DFT results

Crystal & Case & Theory & Remark & ¹⁷O quadrupole coupling constant (C_Q) [MHz] \\
\hline
a-InGaZnO$_4$ (cooling rate 3 K/ps) & O atom (bonded to 1 In, 1 Ga and 2 Zn; to 1 In, 1 Ga and 1 Zn without the defect; 3.11 Å from the defect) at an O vacancy holding two H (charge 0; as two H on metals; the missing O was bonded to 1 In, 1 Ga and 1 Zn; nearest metals Zn at 2.1 Å, In at 2.1 Å, Zn at 2.7 Å, Ga at 3.0 Å and Ga at 3.1 Å) & LAK on r2SCAN geometries & such values missed their lab check; a learned potential made the glass & 3.94 \\